First-principles data

[transition-state theory on rev-vdW-DF2//r2SCAN+rVV10 (no better than guessing on published processes)] bare Mo(110) vs. a-SiO2 (4.1 OH/nm²), initial uptake of Mo(C6H6)2 after the inhibitor acetic acid (100 Pa; a full layer wherever it stays), p_precursor = 10 Pa (remark: this method missed its lab check on sticking probabilities; first steps on ideal surfaces, not a film's selectivity; one patch of a glass that a learned potential made; the slab has a lower form; this approach missed its lab check on selectivity; uptake on SiO2 is rough): log10 of the Mo(110)/SiO2 uptake rate ratio at 150 °C = 0.1